Computed values

Calculations on Mo3Ta (Immm) with GGA-PBEsol yield a density of states within about 0.2 eV of the Fermi energy of 0.462 states/eV per atom, a mean Fermi velocity ⟨vF⟩ of 7.590 10⁵ m/s, an intraband plasma frequency ωp (isotropic average) of 7.333 eV and a ⟨ρλ⟩ (orientational average) of 8.280 10⁻¹⁶ Ω m². With SCAN, we obtain for SnPbSbF (Amm2) a density of states within about 0.2 eV of the Fermi energy of 0.380 states/eV per atom and a mean Fermi velocity ⟨vF⟩ of 6.517 10⁵ m/s. Calculations on GeSi4C4Sn (R3m) (-0.8% biaxial strain in the (0001) plane) with GGA-PBE yield a density of states within about 0.2 eV of the Fermi energy of 0.131 states/eV per atom and a direction-averaged in-plane stress σip (positive for tension) of -2.589 GPa. With r²SCAN+rVV10, we obtain for PtNiGe2 (Pmn21) (+0.5% biaxial strain in the (001) plane) a density of states within about 0.2 eV of the Fermi energy of 0.309 states/eV per atom. Calculations on SnNi2Ru (Fm-3m) with SCAN yield a density of states within about 0.2 eV of the Fermi energy of 1.013 states/eV per atom and a mean Fermi velocity ⟨vF⟩ of 1.722 10⁵ m/s. Calculations on Pb3GeSn2 (P3m1) (at 4 GPa) with r²SCAN yield a density of states within about 0.2 eV of the Fermi energy of 0.153 states/eV per atom. With r²SCAN, we obtain for niobium phosphide (NbP) (Pnma) a density of states within about 0.2 eV of the Fermi energy of 0.352 states/eV per atom. Calculations on Nb3Ru2N5 (R-3m) with r²SCAN yield a density of states within about 0.2 eV of the Fermi energy of 0.300 states/eV per atom. Calculations on ordered Hf0.5Zr0.5Pt2 (F-43m) with GGA-PBE yield a density of states within about 0.2 eV of the Fermi energy of 0.560 states/eV per atom. Calculations on Sr2HfRuO6 (C2/m) (-0.5% biaxial strain in the (100) plane) with GGA-PBEsol yield a density of states within about 0.2 eV of the Fermi energy of 0.266 states/eV per atom, a spin polarization near the Fermi level of -91.83 %, a largest atomic spin magnetic moment of 1.380 Bohr magnetons, a ΔE vs. the undeformed cell of 0.966 meV/atom and a direction-averaged in-plane stress σip (positive for tension) of -2.179 GPa. Calculations on ordered Ta0.25Nb0.75P (Pm) (-0.5% [001] uniaxial strain) with GGA-PBE yield a density of states within about 0.2 eV of the Fermi energy of 0.695 states/eV per atom, a ΔE vs. the undeformed cell of 0.259 meV/atom and an axial stress under uniaxial loading (tensile positive) of -1.014 GPa. Calculations on Ni5Fe2Pt3 (P4/mmm) (in the unit cell of Mn3Fe2Ni5) with GGA-PBE yield a density of states within about 0.2 eV of the Fermi energy of 1.099 states/eV per atom, a spin polarization near the Fermi level of -26.52 % and a largest atomic spin magnetic moment of 2.810 Bohr magnetons. With SCAN, we obtain for HgPt3 (Pm-3m) ((111) biaxial strain, ε = -0.8%) a density of states within about 0.2 eV of the Fermi energy of 0.950 states/eV per atom, a mean Fermi velocity ⟨vF⟩ of 4.052 10⁵ m/s, a ΔE vs. the undeformed cell of 0.806 meV/atom and a direction-averaged in-plane stress σip (positive for tension) of -1.255 GPa. Calculations on L12 Cu3Au (Pm-3m) with r²SCAN yield a density of states within about 0.2 eV of the Fermi energy of 0.276 states/eV per atom. Calculations on VNb2HfC4 (R3m) with rev-vdW-DF2 yield a density of states within about 0.2 eV of the Fermi energy of 0.414 states/eV per atom. Calculations on Hf3P2S3 (P-62m) ((0001) biaxial strain, ε = +1%) with GGA-PBEsol yield a density of states within about 0.2 eV of the Fermi energy of 0.140 states/eV per atom. Calculations on MoVNbSc (Pm) with r²SCAN+rVV10 yield a density of states within about 0.2 eV of the Fermi energy of 1.143 states/eV per atom and a mean Fermi velocity ⟨vF⟩ of 2.945 10⁵ m/s. Calculations on D03 Cu3Al (Fm-3m) (at 12 GPa) with DFT-LDA yield a density of states within about 0.2 eV of the Fermi energy of 0.254 states/eV per atom and a mean Fermi velocity ⟨vF⟩ of 12.03 10⁵ m/s. With GGA-PBEsol, we obtain for Nb3TiC2N2 (R3m) (+1.5% [11-20] uniaxial strain) a density of states within about 0.2 eV of the Fermi energy of 0.321 states/eV per atom, a ΔE vs. the undeformed cell of 3.244 meV/atom and an axial stress under uniaxial loading (tensile positive) of 6.783 GPa. With GGA-PBE, we obtain for Nb2ZrHf2N5 (R3m) a density of states within about 0.2 eV of the Fermi energy of 0.335 states/eV per atom. With GGA-PBE, we obtain for Zn2La (P6/mmm) (pressurized to 3 GPa) a density of states within about 0.2 eV of the Fermi energy of 0.652 states/eV per atom and a mean Fermi velocity ⟨vF⟩ of 5.037 10⁵ m/s. Calculations on TiAl2 (Cmmm) (+1.5% uniaxial strain along [001]) with WC yield a density of states within about 0.2 eV of the Fermi energy of 0.441 states/eV per atom. Calculations on Ti2WAl5 (Pmm2) (+1% biaxial strain in the (001) plane) with GGA-PBE yield a density of states within about 0.2 eV of the Fermi energy of 0.566 states/eV per atom. Calculations on Cd3Au (Pm-3m) (+1.6% (001) biaxial strain, out-of-plane dimension fixed) with DFT-LDA yield a density of states within about 0.2 eV of the Fermi energy of 0.311 states/eV per atom.